r²SCAN on r²SCAN+rVV10 geometries gives a slab model of the tetragonal ZrO₂ (110) surface (P42/nmc, free-standing, 2 cation layers) (indexed on a 3.6 × 3.6 × 5.2 Å cell, with 2 × (O replaced by 2 F) on each face per 26 Å² cell) (remark: not checked against measurements) an energy of the crystal that it was cut from relative to the bulk monoclinic (P21/c) phase of 79.8 meV per cation.

r²SCAN+rVV10//rev-vdW-DF2 predicts that the H-transfer step from adsorbed CH₃C to the Ru(0001) surface, CH₃C* → CH₂C* + H* (remark: not checked against measurements) has a reaction energy (each species adsorbed separately) of -0.18 eV.

PBEsol gives the point defect V_Re in Al₆Re (space group Cmcm) (remark: the same calculation in r2SCAN missed its lab check on diffusion in compounds) an effective formation energy (stoichiometric crystal at 300 °C) of 1.22 eV.

HISS gives interstitial F in amorphous In-Ga oxide (In:Ga = 1:2) (at a site where it rests at charge -1 as a fluoride ion, with F bonded to Ga at 2.01 Å, In at 2.21 Å, In at 2.30 Å, Fermi level at the conduction band minimum, against ½F2) (remark: a learned potential made the glass; not checked against measurements; one site in one model; includes a lasting rearrangement of the glass) a formation energy (charge -1) of -3.92 eV.

r²SCAN+rVV10//rev-vdW-DF2 predicts that the reaction SiCl* → Cl* + Si* on Mo/Si-terminated tetragonal MoSi2(110) (remark: the same calculation in rev-vdW-DF2 missed its lab check; an earlier saddle may be higher) has an activation barrier from the adsorbed reactant of 0.18 eV.

PBEsol gives a 180° ferroelectric domain wall lying in the (11-20) plane of wurtzite SiC (the armchair inversion boundary, at +4% biaxial strain across the polar axis) (remark: not checked against measurements) a wall energy of 432.4 mJ/m², a barrier for the whole wall to move one step of 457.9 mJ/m² and a change in polarization across the wall of 351.0 μC/cm².

scalar-relativistic CCSD(T) gives an isolated S⁰–Br⁰ atom pair (lowest electronic state found, relative to the separate atoms) (remark: not checked against measurements) an interaction energy (0.9 Å apart) of 159.6 eV, an interaction energy (1 Å apart) of 106.4 eV, an interaction energy (1.1 Å apart) of 69.65 eV, an interaction energy (1.2 Å apart) of 44.31 eV, an interaction energy (1.3 Å apart) of 27.25 eV and an interaction energy (1.4 Å apart) of 15.99 eV.

ωB97M-V//ωB97X-D3(BJ) predicts that the gas-phase dissociative ionization e⁻ + CuFCl → CuF + Cl⁺ + 2 e⁻ (remark: not checked against measurements; the double hybrid and the other functionals disagree) has a thermochemical threshold energy at 0 K of 15.88 eV.

LDA gives a bilayer of MoSSe (S-Mo-Se from the bottom) on WSe2 in AbA BcB stacking (sites lettered from the bottom, anions in capitals, strained to a common lattice) (remark: not checked against measurements) a valence band maximum relative to the vacuum above of -4.727 eV and a conduction band minimum relative to the vacuum above of -3.948 eV.

r2SCAN predicts that O interstitial in amorphous In-Ga-Zn-O (In:Ga:Zn = 1:4:1) (at a site where it rests at charge 0 as a peroxide ion, with O bonded to Ga at 1.92 Å, Ga at 1.95 Å, and O bonded to Zn at 2.07 Å, In at 2.25 Å) (remark: a learned potential made the glass; not checked against measurements, and a related check on crystals missed; the RPA puts such levels lower in energy; one site in one model) has a transition level below conduction band (0/-2) of 1.19 eV.

r²SCAN ΔSCF on r²SCAN+rVV10 geometries predicts that an N atom (bonded to 2 H and N) of intact adsorbed N2H4 on clean (110) surface of NiAl (coverage 1.08 per nm²) (remark: its lab check passed, but had no case like this) has a core-level N 1s binding energy (from the Fermi level, calibrated to one measured line) of 399.82 eV.

PBEsol gives polar orthorhombic (Pca21) HfO₂ with Ba on 3.12% of the cation sites and compensating vacancies on 1.56% of the O sites ((111) film at 0% biaxial strain, one quasi-random Hf31BaO63 cell, lowest unconstrained path found for polarization reversal in 32 formula units) (remark: not checked against measurements) a switching barrier of 47.1 meV per formula unit.

r²SCAN-D4//ωB97X-D3(BJ) gives gaseous MoCl3Br2⁻ (triplet, anion of: dibromotrichloromolybdenum) (remark: the singlet is spin-contaminated, so the true gap is probably about twice this) an electronic energy of the singlet relative to the triplet of 0.48 eV.

rev-vdW-DF2 gives AlHI(ads) → AlI(ads) + H(ads) on Al-terminated θ-phase CuAl₂(001) a Al-H distance in the transition state (breaking bond) of 2.72 Å, a magnitude of the transition state's imaginary frequency (rigid slab) of 77 cm-1, a net Bader charge on the adsorbate in the transition state of -0.84 e and a zero-point correction to the forward barrier of -0.04 eV.

r²SCAN+rVV10 gives wurtzite Al0.75Sc0.25N with Y on 8.33% of the cation sites ((0001) film at +1% biaxial strain, one quasi-random Al32Sc12Y4N48 cell, lowest unconstrained path found for polarization reversal in 48 formula units) (remark: not checked against measurements) a switching barrier of 60.4 meV per formula unit.

r²SCAN ΔSCF on r²SCAN+rVV10 geometries predicts that an O atom (in C2H3O; bonded to C, and to Ta of the surface) of reacted acetic acid (split into C2H3O (on Ta) and OH (on Ta)) on uncovered, distorted (100) face of TaN in its cubic phase (coverage 0.65 per nm²) (remark: its lab check passed, but had no case like this; the thin slab distorts; the surface is metastable, as it has a lower form; the slab is probably too thin, so it may be 0.4 eV off; other products may be lower) has a core-level O 1s binding energy (from the Fermi level, calibrated to one measured line) of 531.53 eV.

LC-ωPBE-D3(BJ)/SMD//B3LYP-D4 gives the aqueous cleavage of the Si-Si bond of Si(SiH3)F2-SiH3 (a cluster model of silicon) by HF with acetic acid (3 further explicit waters, etchant at 1 mol/L, its parts already together, associative path) (remark: this method missed its lab check; no saddle was found, so a constrained structure stands in for it) a Gibbs energy of the second transition state relative to the separated reactants (Si-Si breaks, 25 °C) of 90.2 kJ/mol.

PBEsol + Boltzmann transport with a constant relaxation time gives ZrSn₂ (space group Fddd) (r2SCAN structure, axes a < b < c) (remark: the same calculation in r2SCAN missed its lab check on Hall coefficients for a constant mean free path; the mean Hall coefficient's sign depends on the scattering that is assumed) an ordinary weak-field Hall coefficient at 295 K (negative if electron-like) (field along a) of -1.40 ×10⁻¹⁰ m³/C, an ordinary weak-field Hall coefficient at 295 K (negative if electron-like) (field along b) of -2.02 ×10⁻¹⁰ m³/C, an ordinary weak-field Hall coefficient at 295 K (negative if electron-like) (field along c) of -2.02 ×10⁻¹⁰ m³/C and an ordinary weak-field Hall coefficient at 295 K (negative if electron-like) (averaged over directions) of -1.81 ×10⁻¹⁰ m³/C.

PBEsol predicts that tetragonal P42/nmc Hf₀.₅Zr₀.₅O₂ co-doped with Y on 3.12% of cation sites and H on 1.56% of anion sites (stress-free, one quasi-random Zr16Hf15YO63H cell) (remark: the same calculation in r2SCAN+rVV10 missed its lab check; functionals disagree widely) has a mean static permittivity (at fixed strain) of 63.5, a lowest principal static permittivity (at fixed strain) of 19.3, a middle principal static permittivity (at fixed strain) of 84.5 and a highest principal static permittivity (at fixed strain) of 86.6.

rev-vdW-DF2 gives the reaction N2* → 2 N* on Al-terminated γ-TiAl(110) a N-N distance in the transition state (breaking bond) of 1.79 Å, a magnitude of the transition state's imaginary frequency (rigid slab) of 386 cm-1, a net Bader charge on the adsorbate in the transition state of -3.29 e and a zero-point correction to the forward barrier of -0.05 eV.

rev-vdW-DF2 predicts that GaMe3-adsorbed clean Al(111) slab (coverage 0.91 per nm², reacted: split into GaC2H6 (on Al) and CH3 (on Al), 1 Ga-C bond opened) (remark: the same calculation in r2SCAN+rVV10 missed its lab check; other products may be lower) has a reactive adsorption energy from the gas (negative if exothermic) of -0.75 eV.

LC-ωPBE-D3(BJ)/SMD//B3LYP-D4 with no outer waters and a literature proton hydration energy gives the dissociation of [Au(H₂O)₄]³⁺ into [Au(OH)(H₂O)₃]²⁺ and H⁺ in water (remark: the same calculation in ωB97M-V/SMD missed its lab check; the method's mean absolute error on like measurements is 4.1 log units) a pKa at 25 °C of -16.7.

transition-state theory on ωB97M-V//r²SCAN+rVV10 gives (cyclopentadienyl)tris(dimethylamido)hafnium adsorbed on a full inhibitor layer of acetic acid (bound by AcOH + OH* → C2H3O2* + H2O; 6.7 per nm²) on a-HfO₂ slab with 6.7 surface OH per nm² (1.19 nm² cell, gas at 10 Pa) (remark: not checked against measurements; one patch of a glass that a learned potential made; with estimated vibrations) a log10 of the equilibrium fractional coverage by the intact molecule, ignoring reactions (250 °C) of -5.5.

r²SCAN+rVV10 gives MeSH adsorbed on TiN(111), with a full layer of NH in the places of the next N (coverage 1.08 per nm², intact) (remark: an idealized termination) a deformation energy of the surface of 0.03 eV, a deformation energy of the adsorbate of 0.00 eV, an interaction energy of the deformed adsorbate and surface of -0.37 eV, a nonlocal dispersion term of the adsorption energy of -0.21 eV, a zero-point energy change on adsorption of 0.03 eV and a highest harmonic wavenumber of the adsorbate of 3133 cm-1.

optB88-vdW//r²SCAN+rVV10 gives tricarbonyl(trimethylenemethane)ruthenium adsorbed on a full inhibitor layer of butylphosphonic acid (bound by BuPO3H2 → PC4H10O3* + ½ H2; 5.4 per nm²) on bare W(110) (1.48 nm² cell) (remark: not checked against measurements) a molecular adsorption energy (negative if bound) of -0.60 eV.

r²SCAN ΔSCF on r²SCAN+rVV10 geometries predicts that a Se atom (bonded to 2 Si) of gaseous bis(trimethylsilyl)selenium (Se(SiMe3)2) (isolated molecule) (remark: its lab check passed, but lacked some of these elements; its calibration, in a metal, may not carry over) has a core-level Se 3d5/2 binding energy (from the vacuum level, calibrated to one measured line) of 59.88 eV.

r²SCAN+rVV10 predicts that a zero-bias junction of w-GaN(0001) with Nb-terminated NbN(111) on both sides (8 cation planes thick, rock-salt NbN strained to fit the film, single domain) (remark: not checked against measurements; an interface reacted) has an out-of-plane strain in the film's middle (relative to the bulk at the same in-plane lattice) of -0.2 %.

ωB97X-D3(BJ) gives the gas-phase reaction MoOCl4 + C6H5OH → MoO(OC6H5)Cl3 + HCl (second reactant: a molecular model of a phenolic hydroxyl; surface modeled: an oxidised carbon mask, or a resist) a Mo-Cl distance (reacting bond in the first reactant) of 2.27 Å, a Mo-Cl Mayer bond order (reacting bond in the first reactant) of 1.09, a Hirshfeld charge on the Mo in the first reactant of 0.82 e, a H-O distance (reacting bond in the second reactant) of 0.96 Å and a H-O Mayer bond order (reacting bond in the second reactant) of 0.96.

r²SCAN molecular dynamics gives one impact of a neutral 15 eV Ar atom on bare Mo(110) (incident along the normal, on a line that passes 0.87 Å from Mo at the top and 0.84 Å from Mo 2.1 Å below the top, slab at 0 K) (remark: not checked against measurements; one trajectory, not a mean) a number of the slab's bonds left broken of 0.00.

scalar-relativistic r²SCAN gives an isolated Zn⁰–Zr⁰ atom pair (lowest electronic state found, positive if the Zr end is positive) a dipole moment (1.3 Å apart) of 4.45 D, a dipole moment (1.4 Å apart) of 3.33 D, a dipole moment (1.5 Å apart) of 2.41 D, a dipole moment (1.6 Å apart) of 2.38 D, a dipole moment (1.8 Å apart) of 1.99 D and a dipole moment (2 Å apart) of 1.38 D.

B2GP-PLYP-D3(BJ)//ωB97X-D3(BJ) predicts that dissociative electron attachment to gas-phase VCl₃I yielding VCl₂I⁻ + Cl (remark: not checked against measurements) has a thermochemical threshold energy at 0 K of 0.41 eV.

LAK on r²SCAN geometries predicts that a Ga atom (neighbours O at 1.81, 1.82, 1.89 and 1.93 Å; nearest metal Ga at 2.98 Å; 4.7 Å from the defect) at an O vacancy (charge +1; the missing O was bonded to 2 Ga and 1 Zn; nearest metals Ga at 1.8 Å, Ga at 1.9 Å, Zn at 2.7 Å, Ga at 3.5 Å and Zn at 3.6 Å) in amorphous indium gallium zinc oxide with an atomic ratio of In:Ga:Zn = 1:3:2 (remark: not checked against measurements; a learned potential made the glass; the isotropic part lacks core polarization; this form is never the stable one in HSE06) has an isotropic ⁶⁹Ga hyperfine coupling of 24.9 MHz, a principal ⁶⁹Ga hyperfine value (smallest in size) of 22.5 MHz, a principal ⁶⁹Ga hyperfine value (middle in size) of 23.0 MHz and a principal ⁶⁹Ga hyperfine value (largest in size) of 29.0 MHz.